[DFT-r2SCAN] EuMgMo2N4 [#164] (remark: the magnetic order is undecided): magnetic moment = 0.88 μB per atom
[G0W0 from r2SCAN (with r2SCAN's spin-orbit coupling added)] Sr2PdO3 [Immm]: calculated least direct gap by G0W0 with spin-orbit coupling = 2.55 eV, calculated excess of the least direct gap over the band gap by G0W0 with spin-orbit coupling = 0.40 eV
[DFT-HSE06] Rb3OCl [#140]: calculated least direct gap = 1.86 eV, density = 3.24 g/cm³, energy above competing phases = 19 meV/atom
[DFT-PBE] TaBO4 [I41/a]: calculated band gap = 3.15 eV